Computed values

formula & space group & functional & remark & ΔE_mix vs. Pnma SrZrSe3 and Pnma PbZrSe3 [meV/atom] \\
\hline
Zr4PbSr3Se12 & Pm, no. 6 & r²SCAN & doubtful: the cell and its end members may not have kept one structure & 11.22 \\
Zr2PbSrSe6 & Pmn2_1, no. 31 & GGA-PBEsol & doubtful: the cell and its end members may not have kept one structure & 15.73 \\